Simulation summary

Formula; Symmetry; System; Functional; Remark; Density of states within about 0.4 eV of the Fermi energy [states/eV per atom]
La5Co2Ge; Fmmm; neutral La vacancy (14-fold site), supercell size: 32 atoms; HSE06; -; 0.716
6R-TaS2; R3m; Mo substituting for Ta (site 1 of 2), 1 in 8; HSE06+D3(BJ); doubtful: the cells may differ in a second way, such as a distortion that only some of them made, so their differences needn't come from the stated change; 0.421
MgYCu2; Fm-3m; Sc-on-Y substitution, 1/8 substitution; HSE06; -; 0.589
Ni2AlB2; P2/m; -; r2SCAN; -; 0.238
HfTaSe; P4/nmm; -; TM; -; 0.566
CaAl3Ge; P1; Sr-on-Ca substitution, 1/5 substitution; PBEsol; -; 0.429
AgSn5; Fmmm; neutral Sn vacancy (10-fold site), supercell size: 24 atoms; r2SCAN; doubtful: it relaxed to a cell whose proportions differ from the given one's by over 8%; 0.488
Au4AgCu2; Pbam; neutral Cu-on-Au antisite (11-fold site), 28-atom cell; r2SCAN; -; 0.296
BaPdZn2; Cmcm; Pt substituting for Pd, 1 in 8; OFR2; -; 0.492
Nb2CuZn3; P63/mmc; Li substituting for Zn, 1 in 18; N12; -; 0.917
TiMo5Al2; P-4m2; Cd-on-Al substitution, 1/8 substitution; vdW-DF2; -; 0.742
HfZr7N8; P-6m2; S substituting for N (site 1 of 4), 3.12% S; r²SCAN+rVV10; -; 0.262